formula, space group, case, theory, remark, magnetization M [μB per atom]
Bi2 Fe1 O6 Ru1, P4/mmm, at 10 GPa, hybrid DFT (HSE06), -, 0.62
Cr3 Si1, Fm-3m, -, r2SCAN+SOC, doubtful, 0.50
As2 Mg6 Mn1, P3, -, DFT (PBEsol), -, 0.33
Co1 F6 Ti1, Fm-3m, -, DFT (PBEsol), -, 0.38
Ga2 Mn1, I4/mmm, -, DFT (PBEsol), -, 0.32
Al2 Ga3 In1 Mn6, Cm, -, DFT-LDA, -, 1.17
Hf1 S2 Se2 V1, C2/m, -, SCAN+rVV10, -, 0.17
Zn3Mn3Se2Te4, P3m1, -, DFT (PBEsol), -, 1.22
Cr1 Ga1 Ir1 Ru1, R3m, +1% uniaxial strain along [1-100], HSEsol, -, 0.00
Li1 O6 Os1 P2, R3m, -, DFT (PBEsol), -, 0.30
Cu3 Ni3 V2, Pmmm, "+3.6% uniaxial strain along [010], other dimensions held", DFT (PBEsol), -, 0.63
Ca1 Eu1 Fe4 Si4, Cmmm, -, PBEsol+SOC, -, 0.83
double perovskite La₂FeCoO₆, R-3, -2.25% uniaxial strain along [0001], DFT (r2SCAN), -, 0.50
Ag1 As1 Mn1 Te4 Zn1, I-4, -, hybrid DFT (HSE06), -, 0.62
Cl6 Mg2 Mn1, C2/m, spins ferromagnetic, hybrid DFT (HSE06), -, 0.56
Ti2TaV3C4, P-3m1, at 8 GPa, mBEEF, -, 0.25
Cs2 F5 Mn1, P4/mmm, +1.5% biaxial strain in the (001) plane, BEEF-vdW, not the ground state, 0.50
Mn1 Pd6 Ti1, P4/mmm, -, LAK, -, 0.57
Ni2 Pt5, I4/mmm, -, DFT (r2SCAN), -, 0.45
KMn2F7, Cmmm, -, MGGAC, -, 0.80
MoRu3Co2, P-6m2, -, vdW-DF-C09, -, 0.35
Ti2NiF9, P-3m1, -, PBEsol+SOC, -, 0.18
PtRhCo8, P4/m, +2% biaxial strain in the (001) plane, DFT (r2SCAN), -, 1.67
CrAu2, Pnma, -, hybrid DFT (HSE06), -, 0.00
Cu1 Fe2 Ni3, P4/mmm, -0.75% biaxial strain in the (110) plane, DFT (r2SCAN), -, 1.22
F6 Ge1 K2 Mn1, R-3, spins up-up-down, AM05, -, 0.17
Mn1 Pt2 Se6, C2/m, spins alternating (010) planes, rev-vdW-DF2, -, 0.00
Ru2Co3PtAl6, P4/mmm, -, DFT (r2SCAN), -, 0.06
Al2 Co7, P-3m1, -, DFT (PBEsol), -, 1.07
MnGa2SbO8, Cmmm, at 20 GPa, r2SCAN+rVV10, -, 0.17
Co1 Fe4 Pt3, P4/mmm, on the lattice of Fe4CoNi3, BEEF-vdW, -, 1.36
Ca1 Fe1 O1 Te1, P2₁/m, -, DFT (PBEsol), -, 0.00